First-principles data

According to DFT (PBE), GeAl2O4 [No. 227] (remark: doubtful) has a hole mass (harmonic mean over directions) of 1.200 m_e.

According to rev-vdW-DF2, Sc2Ge2Te5 [P-3m1] has a hole mass (harmonic mean over directions) of 0.647 m_e.

According to DFT (PBEsol), the yttrium niobium oxide YNbO4 [No. 115] (external pressure of 4 GPa) has a hole mass (harmonic mean over directions) of 1.327 m_e.

At the DFT (r2SCAN) level, Cd3Hg3Be5ZnS12 [P31m] shows a hole mass (harmonic mean over directions) of 0.479 m_e.

At the DFT (PBE) level, GeSiS2Se2 [No. 1] (ordering with P1 symmetry, 58% of pairs unlike) (remark: doubtful) shows a hole mass (harmonic mean over directions) of 1.273 m_e.

At the DFT (PBEsol) level, a freestanding sheet of SnGeS2Se2 shows a hole mass (harmonic mean over directions) of 0.534 m_e.

According to DFT (PBE), sinoite (Si2N2O) (-1.2% strain applied along the [100] axis) (remark: doubtful) has a hole mass (harmonic mean over directions) of 2.635 m_e.

At the rev-vdW-DF2 level, PbSnO2 [P4mm] (+0.5% uniaxial strain along [110]) (remark: doubtful) shows a hole mass (harmonic mean over directions) of 2.151 m_e.

At the optB88-vdW level, YSiGeNbO8 [No. 119] shows a hole mass (harmonic mean over directions) of 2.886 m_e.

According to DFT (PBE), Ba2ZrTiO6 [Fm-3m] (-0.5% uniaxial strain along [111]) (remark: doubtful) has a hole mass (harmonic mean over directions) of 1.244 m_e.

According to RPBE, the indium gallium aluminum nitride In4GaAlN6 [No. 156] has a hole mass (harmonic mean over directions) of 0.223 m_e.

According to mBJ, the lead strontium titanium oxide Pb2SrTi3O9 [No. 38] has a hole mass (harmonic mean over directions) of 0.854 m_e.